Simulation summary

r2SCAN ΔSCF on r2SCAN+rVV10 geometries run on bare α-Al2O3(0001), surface Al atom (bonded to 3 O, and to Cl of the adsorbate; 0.5 Å above the adsorbate-free surface's top heavy atom) beside reacted WOCl4 (split into Cl2OW (on Al and O) and 2 × Cl (on Al)), coverage 0.73 per nm² (remark: its lab check passed, but had no case like this; other products may be lower) finished: Al 2p3/2 relative binding energy (substrate line set to zero) = -0.66 eV, initial-state component of the Al 2p3/2 binding energy shift with respect to the substrate line = -0.94 eV, Al 2p3/2 XPS shift due to final-state effects, measured from the substrate's own peak = 0.28 eV
HSE06 ΔSCF on r2SCAN+rVV10 geometries run on AlN(0001) with 75% F coverage relative to the top-layer Al sites, surface Al atom (bonded to H and 3 N; 1.9 Å below the adsorbate-free surface's top heavy atom) beside intact adsorbed SiH4, θ = 1.00 nm⁻² (remark: its lab check passed, but had no case like this; the slab has an unscreened polarization field; the slab's own field lowers the top's lines by roughly 0.55 eV against the substrate's; a bond of the surface opens) finished: Al 2p3/2 relative binding energy (substrate line set to zero) = 0.28 eV